Simulation summary

VN (space group P-6m2), dissolved Cu, rich limits set by the pure elements or spontaneous vacancies, ignoring other compounds by DFT-r2SCAN (remark: not checked against measurements) => equilibrium Ea for interstitial diffusion from the ground-state site, V-rich 6.84 eV, equilibrium Ea for interstitial diffusion from the ground-state site, N-rich 9.55 eV
moly disilicide (space group I4/mmm, No. 139), Cu impurity, rich limits set by the pure elements or spontaneous vacancies, ignoring other compounds by RPBE on r2SCAN geometries (remark: not checked against measurements; may not be converged with the cell's size; this route is in doubt) => equilibrium Ea for interstitial diffusion from the ground-state site, Mo-rich 5.59 eV, equilibrium Ea for interstitial diffusion from the ground-state site, Si-rich 4.90 eV
titanium disilicide (space group Fddd, No. 70), Fe impurity, rich limits set by the pure elements or spontaneous vacancies, ignoring other compounds by optB86b-vdW on r2SCAN geometries (remark: not checked against measurements) => equilibrium Ea for interstitial diffusion from the ground-state site, Ti-rich 2.09 eV, equilibrium Ea for interstitial diffusion from the ground-state site, Si-rich 2.92 eV
tungsten silicide (space group I4/mmm, No. 139), Na impurity, rich limits set by the pure elements or spontaneous vacancies, ignoring other compounds by optB86b-vdW on r2SCAN geometries (remark: not checked against measurements; may not be converged with the cell's size; this route is in doubt) => equilibrium Ea for interstitial diffusion from the ground-state site, W-rich 7.22 eV, equilibrium Ea for interstitial diffusion from the ground-state site, Si-rich 6.91 eV
nickel monosilicide (space group Pnma, No. 62), Zn impurity, rich limits set by the pure elements or spontaneous vacancies, ignoring other compounds by optB86b-vdW on r2SCAN geometries (remark: not checked against measurements) => equilibrium Ea for interstitial diffusion from the ground-state site, Ni-rich 4.16 eV, equilibrium Ea for interstitial diffusion from the ground-state site, Si-rich 3.18 eV
WC (space group P-6m2), dissolved Mg, rich limits set by the pure elements or spontaneous vacancies, ignoring other compounds by optB86b-vdW on r2SCAN geometries (remark: not checked against measurements) => equilibrium Ea for interstitial diffusion from the ground-state site, W-rich 7.54 eV, equilibrium Ea for interstitial diffusion from the ground-state site, C-rich 8.03 eV
dititanium nitride (space group P4_2/mnm, No. 136), Si impurity, rich limits set by the pure elements or spontaneous vacancies, ignoring other compounds by PBEsol on r2SCAN geometries (remark: not checked against measurements; a lower, disordered structure isn't counted; this route is in doubt) => equilibrium Ea for interstitial diffusion from the ground-state site, Ti-rich 1.94 eV, equilibrium Ea for interstitial diffusion from the ground-state site, N-rich 2.31 eV
titanium diboride (space group P6/mmm, No. 191), Mo impurity, rich limits set by the pure elements or spontaneous vacancies, ignoring other compounds by PBEsol on r2SCAN geometries (remark: not checked against measurements; may not be converged with the cell's size; this route is in doubt) => equilibrium Ea for interstitial diffusion from the ground-state site, Ti-rich 11.79 eV, equilibrium Ea for interstitial diffusion from the ground-state site, B-rich 15.18 eV
titanium(III) nitride (space group Fm-3m, No. 225), Ru impurity, rich limits set by the pure elements or spontaneous vacancies, ignoring other compounds by RPBE on r2SCAN geometries (remark: not checked against measurements) => equilibrium Ea for interstitial diffusion from the ground-state site, Ti-rich 5.84 eV, equilibrium Ea for interstitial diffusion from the ground-state site, N-rich 7.60 eV
elemental tantalum (space group P4_2/mnm, No. 136), Si impurity by PBEsol on r2SCAN geometries (remark: the same calculation in r2SCAN missed its lab check) => equilibrium activation energy for diffusion by the interstitial mechanism, relative to its most stable site 3.74 eV
titanium (space group P6_3/mmc, No. 194), Cu impurity by optB86b-vdW on r2SCAN geometries (remark: the same calculation in r2SCAN missed its lab check) => equilibrium activation energy for diffusion by the interstitial mechanism, relative to its most stable site 2.06 eV
ZrN (space group Fm-3m), dissolved Ni, rich limits set by the pure elements or spontaneous vacancies, ignoring other compounds by PBEsol on r2SCAN geometries (remark: not checked against measurements) => equilibrium Ea for interstitial diffusion from the ground-state site, Zr-rich 4.81 eV, equilibrium Ea for interstitial diffusion from the ground-state site, N-rich 5.63 eV
TaSi2 (space group P6222), dissolved Ge, rich limits set by the pure elements or spontaneous vacancies, ignoring other compounds by optB86b-vdW on r2SCAN geometries (remark: not checked against measurements) => equilibrium Ea for interstitial diffusion from the ground-state site, Ta-rich 5.57 eV, equilibrium Ea for interstitial diffusion from the ground-state site, Si-rich 4.89 eV
hafnium(III) nitride (space group Fm-3m, No. 225), Co impurity, rich limits set by the pure elements or spontaneous vacancies, ignoring other compounds by PBEsol on r2SCAN geometries (remark: not checked against measurements) => equilibrium Ea for interstitial diffusion from the ground-state site, Hf-rich 4.83 eV, equilibrium Ea for interstitial diffusion from the ground-state site, N-rich 5.14 eV
TiC (space group Fm-3m), dissolved Au, rich limits set by the pure elements or spontaneous vacancies, ignoring other compounds by optB86b-vdW on r2SCAN geometries (remark: not checked against measurements) => equilibrium Ea for interstitial diffusion from the ground-state site, Ti-rich 7.84 eV, equilibrium Ea for interstitial diffusion from the ground-state site, C-rich 6.98 eV
columbium carbide (space group Fm-3m, No. 225), Cu impurity, rich limits set by the pure elements or spontaneous vacancies, ignoring other compounds by optB86b-vdW on r2SCAN geometries (remark: not checked against measurements; this route is in doubt) => equilibrium Ea for interstitial diffusion from the ground-state site, Nb-rich 5.55 eV, equilibrium Ea for interstitial diffusion from the ground-state site, C-rich 5.43 eV